Within GGA-PBEsol, SrRhH6 (R-3m) is found to have an electronic density of states near the Fermi level (within about 0.2 eV) of 0.689 states/eV per atom.
Within HSE, CrSbBi (C2/m) (using the MoSbBi cell parameters) is found to have an electronic density of states near the Fermi level (within about 0.2 eV) of 0.511 states/eV per atom.
CoIrGe2 (P21) (+1.6% uniaxial deformation along [001]) was studied in optB88-vdW, where its electronic density of states near the Fermi level (within about 0.2 eV) equals 0.375 states/eV per atom.
Within HSE, MoHf2Se3Te3 (P3m1) (using the MoW2Se3Te3 cell parameters) is found to have an electronic density of states near the Fermi level (within about 0.2 eV) of 0.229 states/eV per atom.